{"formula": "Li2Fe11Pd3N4", "sg": "C2/m", "xc": "DFT-r2SCAN", "V/N [Å^3/atom]": 11.2}